Simulation summary

ordered Si0.25Ge0.75C in #215, ε = +2% along [001], all other strain components zero by r²SCAN+D3(BJ) => electron band mass 0.37 m0
Zr2NbCN2 in #8, Cm configuration, 67% heteroatomic pairs by GGA-PBEsol => E − E(Pm ordering) 0.894 meV/atom
NbP in #187 by GGA-PBEsol => crystal density 6.598 g cm⁻³, mean NN distance 2.524 Å, a-axis lattice constant 3.293 Å, c lattice constant 3.321 Å, mean bond length between the Nb site and its 6 nearest neighbours 2.524 Å; vs expt.: NbP (tetragonal, I41md): density 6.5 g/cm³ (298 K)
WNCl, 2D sheet by MS2 (remark: doubtful) => electron work function 5.25 eV